DFT results

| formula | case | method | remark | result |
|---|---|---|---|---|
| clean TiN(100) surface | surface Ti atom (bonded to 5 N, and to N of the adsorbate; 0.1 Å below the adsorbate-free surface's top heavy atom) beside intact adsorbed NEt3, surface coverage 0.86 nm⁻² | r2SCAN ΔSCF on r2SCAN+rVV10 geometries | its lab check passed, but had no case like this | Ti 2p3/2 chemical shift referenced to the substrate's own Ti 2p3/2 line 0.18 eV; Ti 2p3/2 core-level shift excluding final-state screening, relative to the same line of the substrate 0.29 eV; Ti 2p3/2 final-state shift vs. the substrate line -0.11 eV |
| bare C54-phase TiSi$_2$(001) | surface Ti atom (bonded to 6 Si, and to F and N of the adsorbate; 0.1 Å above the adsorbate-free surface's top heavy atom) beside reacted NF3 (split into N (on Si and Ti), F (on Si) and 2 × F (on Ti)), surface coverage 0.64 nm⁻² | RPBE ΔSCF on r2SCAN+rVV10 geometries | its lab check passed, but had no case like this; the thin slab distorts; the surface is metastable, as it has a lower form; other products may be lower | Ti 2p3/2 chemical shift referenced to the substrate's own Ti 2p3/2 line 1.22 eV |